Simulation summary

HSE06 predicts that the (110) surface of La3Cu2Zn (P4/mmm) (10.3 Å film) (remark: doubtful: it includes the strain energy of another functional's geometry) has a surface energy per unit area of 0.8 J/m2.
LDA predicts that a neutral Cu_i center in Al5PAs2Sb2 (R3m, no. 160) (periodic cell with 40 atoms) (remark: doubtful: the moment doesn't fit the electron count, so bands are partly filled on this k-mesh) has a cell spin magnetic moment of 0.532 μ_B and a maximum atom-resolved spin moment of 0.047 μ_B.
HSE06+D3(BJ) predicts that a Cd_V center in 1T-vanadium diselenide (P-3m1, no. 164) (1 in every 9 substituted) (remark: doubtful) has a cell spin magnetic moment of 8.672 μ_B.
PBEsol predicts that a neutral Sc_Mg center in intermetallic Mg2Y3Sc (P4/mmm, no. 123) (periodic cell with 54 atoms) has a density of states N(E) averaged over approximately E_F ± 0.4 eV of 1.321 states/eV per atom.
PBEsol predicts that the (001) surface plane of hafnium copper germanide Hf2CuGe2 (C2/m, no. 12) (8.6 Å thick film) has a work function of 4.0 eV.
MS-B86bl predicts that the (100) surface plane of strontium palladium antimonide SrPd2Sb2 (P4/nmm, no. 129) (11.6 Å thick film) has a work function of 3.8 eV.
PBEsol gives the (101) surface of CuSO4 (P-42c) (11.8 Å film) a density of states N(E) averaged over approximately E_F ± 0.2 eV of 0.334 states/eV per atom and a maximum atom-resolved spin moment of 0.546 μ_B.
HSE06 gives a (11-20)-cut slab of strontium bismuth oxide SrBiO3 (slab thickness of about 12 Å, surface indexed in the ordered cell) an ionization potential of 5.5 eV.